When the (11-20) facet of InBP2 (R3m, no. 160) (7.3 Å slab) is calculated with PBEsol, the CBM depth below vacuum is 4.48 eV.